First-principles data

Within transition-state theory on r2SCAN+rVV10 (no better than guessing on published processes), the initial uptake of MoOF4 after the inhibitor aniline (100 Pa; a full layer wherever it stays) on clean W(110) vs. a-Si₃N₄, σ(NH₂) = 4.3 nm⁻², σ(NH) = 4.3 nm⁻² (under 10 Pa of precursor) (remark: this method missed its lab check on sticking probabilities; first steps on ideal surfaces, not a film's selectivity; one patch of a glass that a learned potential made; the slab has a lower form; this approach missed its lab check on selectivity; uptake on W(110) may be too high) is found to have an orders of magnitude by which uptake on W(110) is faster than on Si₃N₄ at 250 °C of 0.0, an orders of magnitude by which uptake on W(110) is faster than on Si₃N₄ at 400 °C of 0.0 and an orders of magnitude by which uptake on W(110) is faster than on Si₃N₄ at 550 °C of 0.1.